1. bare Si(100) p(2×2) surface with tilted dimers, P atom (bonded to 3 H, and to Si of the surface) of intact adsorbed PH3, coverage = 0.85/nm2: r²SCAN+rVV10 bond length P-H 1.41 Å, bond length P-Si (to the surface) 2.29 Å, height above the adsorbate-free surface's top heavy atom 1.5 Å
2. clean (100) surface of TiN, P atom (bonded to 3 H, and to Ti of the surface) of intact adsorbed PH3, coverage = 0.86/nm2: r²SCAN+rVV10 bond length P-H 1.42 Å, bond length P-Ti (to the surface) 2.63 Å, height above the adsorbate-free surface's top heavy atom 2.5 Å
3. bare Ru(0001), P atom (bonded to 3 H, and to Ru of the surface) of intact adsorbed PH3, coverage 0.99 per nm²: r²SCAN+rVV10 (remark: at best metastable, as a reacted form is lower) bond length P-H 1.41 Å, bond length P-Ru (to the surface) 2.28 Å, height above the adsorbate-free surface's top heavy atom 2.4 Å